First-principles data

Crystal, Case, Theory, Remark, Oxygen-17 quadrupolar coupling C_Q [MHz]
underdense amorphous InGaZnO₄ of density 4.75 g/cm³, "O atom (bonded to 2 In, 1 Ga and 1 Zn; 3.23 Å from the defect) at an O vacancy (charge 0; the missing O was bonded to 2 Ga and 1 Zn; nearest metals Ga at 2.1 Å, Ga at 2.4 Å, Zn at 2.6 Å, In at 3.6 Å and In at 3.6 Å)", HSE06 on r2SCAN geometries, such values missed their lab check; a learned potential made the glass, -2.69